With N12, we obtain for a neutral vacancy on the lanthanum sublattice (site 2 of 4) in H-type lanthanum pyrosilicate (space group P-1) (44-atom cell) a total spin moment per cell of 3.001 Bohr magnetons and a highest spin moment of any atom of 0.509 Bohr magnetons. Calculations on a (110)-oriented surface of Ti2CrCo (space group Fm-3m) (4.2 Å film) with DFT-r2SCAN (remark: doubtful) yield a N(E) within ~0.2 eV of E_F of 0.799 states/eV per atom, a spin polarization near E_F of -2.58 % and a highest spin moment of any atom of 3.332 Bohr magnetons. With DFT-r2SCAN, we obtain for a neutral Zn vacancy (next to 4 Hf and 4 Zn) in HfPdZn2 (space group F-43m) (32-atom cell, from the pure elements) a formation energy of 0.63 eV. With DFT-HSE06, we obtain for a (100)-oriented surface of Sr2Zn3As2O2 (space group I4/mmm) (8.1 Å film) a computed lowest direct band-gap energy E_dir of 1.185 eV. With DFT-r2SCAN, we obtain for Co substituting for Pt in Pt2Cu3 (space group C2/m) (1 in 12) a substitution energy E_sub of 0.51 eV. Calculations on Sc8CS4 (space group R-3m) with HSE12s yield a N(E) within ~0.4 eV of E_F of 0.442 states/eV per atom, a modulus of rigidity (Hill average) of 55.13 GPa, a modulus of elasticity (Hill average) of 137.5 GPa, a stiffness matrix element C11 of 159.5 GPa, a stiffness matrix element C12 of 58.23 GPa and a stiffness matrix element C13 of 51.10 GPa. Calculations on a neutral vacancy on the tin sublattice (7-fold site) in Pt3Sn4 (space group R-3m) (28-atom cell) with DFT-r2SCAN yield a mean outward relaxation of the nearest neighbours around the defect of -0.038 angstrom and a largest displacement magnitude among host-lattice atoms of 0.225 angstrom. With PBEsol+U, we obtain for Zn2PbMnO6 (space group R3) a conduction-band effective mass of 1.12 m₀. Calculations on a (110)-oriented surface of Pb3S2I2 (space group C2/m) (12.3 Å film) with HLE17 yield a valence band maximum below the vacuum level of 6.71 eV. Calculations on Y2InP (space group R-3m) with DFT-r2SCAN yield an a of 3.918 angstrom and a unit-cell parameter c of 23.76 angstrom. With r2SCAN+rVV10, we obtain for Ni5Al2Ge (space group C2/m) (remark: doubtful: the average over energy may be far from the value at the Fermi level itself, and can even change the other way) a N(E) within ~0.4 eV of E_F of 0.552 states/eV per atom. With DFT-r2SCAN, we obtain for a neutral silicon self-interstitial in TiSi3O8 (space group P3) (36-atom cell, from the pure elements) a formation energy of 3.31 eV. With DFT-r2SCAN, we obtain for a carbon-on-nitrogen substitution (site 7 of 8) in Hf6ZrNbN8 (space group P3m1) (4.17% C) an a of 3.124 angstrom, a unit-cell parameter c of 21.77 angstrom, a mean dopant–neighbour distance over the 6 closest atoms of 2.266 angstrom and a volumetric strain based on volume per atom of 0.333 %. With DFT-HSE06, we obtain for a (100)-oriented surface of Co8Sn (space group I4/mmm) (11.3 Å film) (remark: doubtful: it includes the strain energy of another functional's geometry) a specific surface energy of 1.84 J m⁻². Calculations on a substitutional tin dopant in nickel (Ni) (1 in 27) with TM yield a N(E) within ~0.4 eV of E_F of 1.332 states/eV per atom, a spin polarization near E_F of -64.09 % and a highest spin moment of any atom of 0.679 Bohr magnetons. Calculations on a freestanding sheet of BiSbSeTe2 with DFT-r2SCAN yield an a of 4.262 angstrom, a length of lattice vector b of 7.415 angstrom, an average nearest-neighbor distance of 2.950 angstrom, an out-of-plane distance between the outermost atoms of 7.165 angstrom and an average nearest-neighbor distance around Se (CN = 6) of 3.081 angstrom. With DFT-r2SCAN, we obtain for neutral oxygen at an interstitial site in NaSrGaF6 (space group P312) (27-atom cell, from the pure elements) a formation energy of 2.46 eV. Calculations on a germanium-on-aluminum substitution in WAlO4 (space group C2/m) (1 in 6) with DFT-r2SCAN (remark: doubtful: two programs disagree under PBEsol) yield a total spin moment per cell of 1 Bohr magnetons. Calculations on CdHg3S2Se2 (space group Amm2) with Stillinger-Weber (force field) yield an incompressibility of 59 GPa. With DFT-PBEsol, we obtain for a (001)-oriented surface of RhCo (space group C2/m) (17.3 Å film) a specific surface energy of 2.74 J m⁻². Calculations on CsCdTlCl6 (space group P312) with MACE-MPA-0 (machine-learned potential) yield a modulus of rigidity (Hill average) of 4.09 GPa, a modulus of elasticity (Hill average) of 10.47 GPa, a stiffness matrix element C11 of 24.14 GPa, a stiffness matrix element C12 of 12.01 GPa, a stiffness matrix element C13 of 3.94 GPa and a stiffness matrix element C33 of 5.55 GPa. Calculations on a (10-10)-oriented surface of YbZnSn (space group P6_3mc) (15.9 Å film) with DFT-r2SCAN yield an average nearest-neighbor distance of 2.850 angstrom, a separation of the film's two opposite outermost atomic planes of 14.92 angstrom and a minimum nearest-neighbour distance of 2.736 angstrom. Calculations on Sr2ZrGeO6 (space group Fm-3m) with DFT-r2SCAN yield an a of 7.925 angstrom. With DFT-HSE06, we obtain for Ge substituting for Al (5-fold site) in LaCoAl6 (space group P4/mmm) (1 in 24) a N(E) within ~0.4 eV of E_F of 0.273 states/eV per atom.